Calculated properties

When Li2VO6P (Pna2_1) is calculated with r2SCAN, the gap slope with pressure is 8.9 meV/GPa, the theoretical gap slope with log volume is -0.60 eV, the theoretical least direct gap slope with log volume is -1.09 eV and the hydrostatic bulk modulus is 67.5 GPa.
Experiment gives SrTiO3 (cubic perovskite, Pm-3m) a bulk modulus of 177 GPa (298 K). We ran r2SCAN on SrTiO3 (P63/mmc) and found that its gap slope with pressure is 4.1 meV/GPa, its theoretical gap slope with log volume is -0.67 eV, its theoretical least direct gap slope with log volume is -0.67 eV and its hydrostatic bulk modulus is 162 GPa.
When SnGe2TeSe2 (Cmc2_1) is calculated with r2SCAN+rVV10, the gap slope with pressure is -153 meV/GPa, the theoretical gap slope with log volume is 4.36 eV, the theoretical least direct gap slope with log volume is 3.54 eV and the hydrostatic bulk modulus is 28.6 GPa.
We ran r2SCAN+U on FeCo3Ca6O12 (C2) and found that its gap slope with pressure is -4.6 meV/GPa, its theoretical gap slope with log volume is 0.67 eV, its theoretical least direct gap slope with log volume is 0.71 eV, its log moment slope with log volume is 0.06 and its hydrostatic bulk modulus is 144 GPa.
When Sc2HgS4 (Fd-3m) is calculated with r2SCAN, the gap slope with pressure is -12.0 meV/GPa, the theoretical gap slope with log volume is 0.91 eV, the theoretical least direct gap slope with log volume is 0.91 eV and the hydrostatic bulk modulus is 75.9 GPa.
We ran r2SCAN on neodymium disulfide (P2_1/c) (remark: 4f levels left out) and found that its gap slope with pressure is -49.7 meV/GPa, its theoretical gap slope with log volume is 3.95 eV, its theoretical least direct gap slope with log volume is 3.47 eV and its hydrostatic bulk modulus is 79.6 GPa.
We ran r2SCAN+U on RhGaCoO4 (P4_122) and found that its gap slope with pressure is 6.5 meV/GPa, its theoretical gap slope with log volume is -1.29 eV, its theoretical least direct gap slope with log volume is -1.75 eV, its log moment slope with log volume is 0.06 and its hydrostatic bulk modulus is 198 GPa.
When HfRuZn4 (F-43m) is calculated with r2SCAN, the gap slope with pressure is 2.5 meV/GPa, the theoretical gap slope with log volume is -0.40 eV, the theoretical least direct gap slope with log volume is -0.40 eV and the hydrostatic bulk modulus is 161 GPa.
We ran r2SCAN on K2B4O5(OH)4·H2O (P-1) and found that its gap slope with pressure is 120 meV/GPa, its theoretical gap slope with log volume is -4.00 eV, its theoretical least direct gap slope with log volume is -4.19 eV and its hydrostatic bulk modulus is 33.3 GPa.
We ran r2SCAN on CdZn4S5 (P3m1) and found that its gap slope with pressure is 20.8 meV/GPa, its theoretical gap slope with log volume is -1.51 eV, its theoretical least direct gap slope with log volume is -1.51 eV and its hydrostatic bulk modulus is 72.8 GPa.
We ran r2SCAN on KHoW (C2/c) (remark: 4f levels left out) and found that its gap slope with pressure is 0.9 meV/GPa, its theoretical gap slope with log volume is -0.09 eV, its theoretical least direct gap slope with log volume is 0.49 eV and its hydrostatic bulk modulus is 104 GPa.
When Ba2HOBr (P3m1) is calculated with r2SCAN+rVV10, the gap slope with pressure is 5.1 meV/GPa, the theoretical gap slope with log volume is -0.20 eV, the theoretical least direct gap slope with log volume is -0.09 eV and the hydrostatic bulk modulus is 39.0 GPa.
We ran r2SCAN+rVV10 on C14H11CsO4 (C2/c) and found that its gap slope with pressure is -144 meV/GPa, its theoretical gap slope with log volume is 1.84 eV and its hydrostatic bulk modulus is 12.8 GPa.
When Sn2CaO3 (Pnma) is calculated with r2SCAN+rVV10, the gap slope with pressure is -132 meV/GPa, the theoretical gap slope with log volume is 3.79 eV, the theoretical least direct gap slope with log volume is 3.86 eV and the hydrostatic bulk modulus is 28.8 GPa.
When V3NiZn2O8 (C2) is calculated with r2SCAN+U, the gap slope with pressure is -2.9 meV/GPa, the theoretical gap slope with log volume is 0.53 eV, the theoretical least direct gap slope with log volume is 0.51 eV, the log moment slope with log volume is 0.14 and the hydrostatic bulk modulus is 185 GPa.
When Bi2Ba3O6 (I4/mmm) is calculated with r2SCAN, the gap slope with pressure is -31.2 meV/GPa, the theoretical gap slope with log volume is 2.43 eV, the theoretical least direct gap slope with log volume is 0.26 eV and the hydrostatic bulk modulus is 77.7 GPa.
When NdCrO4 (I41/amd) is calculated with r2SCAN+U (remark: 4f levels left out; 4f moments left out), the gap slope with pressure is 0.7 meV/GPa, the theoretical gap slope with log volume is -0.08 eV, the theoretical least direct gap slope with log volume is -0.08 eV, the log moment slope with log volume is 0.19 and the hydrostatic bulk modulus is 123 GPa.
We ran r2SCAN+rVV10 on Ba2GeSb4S10 (P42/mbc) and found that its gap slope with pressure is -114 meV/GPa, its theoretical gap slope with log volume is 2.97 eV, its theoretical least direct gap slope with log volume is 2.97 eV and its hydrostatic bulk modulus is 26.1 GPa.
We ran r2SCAN on V2TaRbO8 (Pnma) and found that its gap slope with pressure is 28.6 meV/GPa, its theoretical gap slope with log volume is -0.74 eV, its theoretical least direct gap slope with log volume is -0.75 eV and its hydrostatic bulk modulus is 26.0 GPa.
We ran r2SCAN+rVV10 on Ba4GeP4 (P-43n) and found that its gap slope with pressure is -23.6 meV/GPa, its theoretical gap slope with log volume is 1.06 eV, its theoretical least direct gap slope with log volume is 1.01 eV and its hydrostatic bulk modulus is 44.8 GPa.
When Cr2Mg3O8 (C222_1) is calculated with r2SCAN+U, the gap slope with pressure is -1.4 meV/GPa, the theoretical gap slope with log volume is 0.17 eV, the theoretical least direct gap slope with log volume is 0.03 eV, the log moment slope with log volume is 0.39 and the hydrostatic bulk modulus is 120 GPa.
We ran r2SCAN on BiAgF4 (P4/mmm) and found that its gap slope with pressure is -26.3 meV/GPa, its theoretical gap slope with log volume is 2.09 eV, its theoretical least direct gap slope with log volume is 1.84 eV and its hydrostatic bulk modulus is 79.4 GPa.
When AuAgBa4O6 (Cmcm) is calculated with r2SCAN, the gap slope with pressure is -18.0 meV/GPa, the theoretical gap slope with log volume is 1.36 eV, the theoretical least direct gap slope with log volume is 1.28 eV and the hydrostatic bulk modulus is 75.4 GPa.
When SrLaAgTe2S (Cmcm) is calculated with r2SCAN+rVV10, the gap slope with pressure is -60.2 meV/GPa, the theoretical gap slope with log volume is 2.80 eV, the theoretical least direct gap slope with log volume is 1.58 eV and the hydrostatic bulk modulus is 46.6 GPa.
We ran r2SCAN+U on Mn2HoO5 (Pbam) (remark: 4f levels left out; 4f moments left out) and found that its gap slope with pressure is 6.6 meV/GPa, its theoretical gap slope with log volume is -1.15 eV, its theoretical least direct gap slope with log volume is -1.05 eV, its log moment slope with log volume is 0.28 and its hydrostatic bulk modulus is 173 GPa.
When BaSe3 (Pc) is calculated with r2SCAN+rVV10, the gap slope with pressure is -56.6 meV/GPa, the theoretical gap slope with log volume is 1.57 eV, the theoretical least direct gap slope with log volume is 1.42 eV and the hydrostatic bulk modulus is 27.8 GPa.
We ran r2SCAN+rVV10 on Na4MgSi2Te6 (C2) and found that its gap slope with pressure is -9.8 meV/GPa, its theoretical gap slope with log volume is 0.25 eV, its theoretical least direct gap slope with log volume is 0.27 eV and its hydrostatic bulk modulus is 25.9 GPa.
When Tl2Ni(SeO4)2·6H2O (P21/c) is calculated with r2SCAN+U, the gap slope with pressure is -128 meV/GPa, the theoretical gap slope with log volume is 3.48 eV, the theoretical least direct gap slope with log volume is 3.46 eV, the log moment slope with log volume is -0.02 and the hydrostatic bulk modulus is 27.2 GPa.
When HfLiRbS3 (Cmcm) is calculated with r2SCAN, the gap slope with pressure is -23.6 meV/GPa, the theoretical gap slope with log volume is 0.83 eV, the theoretical least direct gap slope with log volume is 0.85 eV and the hydrostatic bulk modulus is 35.1 GPa.
We ran r2SCAN+rVV10 on AuLaSrTe2S (Cmcm) and found that its gap slope with pressure is -27.6 meV/GPa, its theoretical gap slope with log volume is 1.37 eV, its theoretical least direct gap slope with log volume is 0.36 eV and its hydrostatic bulk modulus is 49.5 GPa.
When KLiPO3F·H2O (P2_1/c) is calculated with r2SCAN, the gap slope with pressure is 140 meV/GPa, the theoretical gap slope with log volume is -4.69 eV, the theoretical least direct gap slope with log volume is -4.76 eV and the hydrostatic bulk modulus is 33.4 GPa.
We ran r2SCAN+U on La2NiPtO6 (P21/c) and found that its gap slope with pressure is 16.5 meV/GPa, its theoretical gap slope with log volume is -2.76 eV, its theoretical least direct gap slope with log volume is -3.63 eV, its log moment slope with log volume is 0.09 and its hydrostatic bulk modulus is 167 GPa.